We ran r²SCAN on an O atom (bonded to 1 In and 2 Ga; 2.61 Å from the defect) at an O vacancy holding one H (charge -1; as H on metal; the missing O was bonded to 1 In, 2 Ga and 1 Zn; nearest metals Zn at 1.6 Å, In at 2.0 Å, Ga at 2.3 Å, In at 3.2 Å and Ga at 3.4 Å) in low-density amorphous InGaZnO4 (5.24 g/cm³) (remark: such values missed their lab check; a learned potential made the glass; it may ionize in a larger cell; metals trap two of the electrons, and in HSE06 such forms are almost never as stable as charge +1; the sign means little, as η is near 1) and found that its quadrupole coupling C_Q of ¹⁷O is 4.75 MHz and its field-gradient asymmetry η is 0.95.